Crystal & Symmetry & Case & Method & Remark & Result \\
\hline
tetragonal Sc$_{8}$FeRu$_{3}$Pd$_{4}$ & I4/mmm & - & TM & doubtful & density of states within about 0.4 eV of the Fermi energy 0.356 states/eV per atom \\
rhombohedral Hf$_{2}$Mn$_{3}$Ga & R$\bar{3}$m & $\mathrm{Mn_{Ga}}^{×}$, 24-atom cell & LDA & - & density of states within about 0.4 eV of the Fermi energy 1.169 states/eV per atom; maximum local spin moment 0.015 μ_B \\
monoclinic TaVMo$_{8}$Si$_{6}$ & C2 & neutral antisite vanadium on the silicon sublattice (next to 8 Mo and 2 Si), 32-atom cell & PBEsol & - & density of states within about 0.4 eV of the Fermi energy 0.686 states/eV per atom \\
trigonal Sn$_{2}$Pt$_{3}$S$_{3}$Se$_{7}$ & P3m1 & $\mathrm{V_{Se}}^{×}$ (site 3 of 7), 45-atom cell & r2SCAN & - & density of states within about 0.4 eV of the Fermi energy 0.121 states/eV per atom \\
trigonal ZrPtSe$_{2}$Te$_{2}$ & P3m1 & $\mathrm{Cl_{Se}}$ (next to 3 Zr), 1 in 8 & r2SCAN+SOC & - & density of states within about 0.4 eV of the Fermi energy 0.283 states/eV per atom \\
niobium molybdenum rhenium sulfide (NbMo2ReS8) & Pmm2, No. 25 & phosphorus on the sulfur site (P(S)) (next to 1 Mo and 2 Re), 1/16 substitution & rev-vdW-DF2 & - & density of states within about 0.4 eV of the Fermi energy 0.294 states/eV per atom \\
Rh2PtAl & I-4m2 & - & r2SCAN & - & density of states within about 0.4 eV of the Fermi energy 0.969 states/eV per atom \\
orthorhombic ordered In$_{4.5}$Ga$_{0.5}$Sn & Pmmm & - & mBEEF & doubtful: the k-mesh, or the interpolation on it, may be too coarse & density of states within about 0.4 eV of the Fermi energy 0.371 states/eV per atom \\
monoclinic YAg$_{4}$Al$_{8}$ & C2/m & $\mathrm{Ag_{Al}}^{×}$ (12-fold site), 26-atom cell & v2-sregTM & - & density of states within about 0.4 eV of the Fermi energy 0.276 states/eV per atom \\
tetragonal PtMn & P4/mmm & $\mathrm{Mg_{Mn}}$, 1 in 16 & HSE06 & - & density of states within about 0.4 eV of the Fermi energy 0.241 states/eV per atom; spin polarization near the Fermi level -1.03 %; net spin magnetic moment per cell 4.672 μ_B; maximum local spin moment 4.418 μ_B \\
TaTi3P4 & C2 & - & PBEsol & - & density of states within about 0.4 eV of the Fermi energy 0.812 states/eV per atom; energy of mixing ΔE$_{mix}$ (reference states: TiP and TaP, both in space group I41md) 6.844 meV atom⁻¹ \\
YZnIn2 & P4/mmm & - & r2SCAN+D3(BJ) & - & density of states within about 0.4 eV of the Fermi energy 0.327 states/eV per atom \\